Computed values

r²SCAN run on Hg2InNbO6 (R-3) finished: net magnetization = 0.0 Bohr magnetons per atom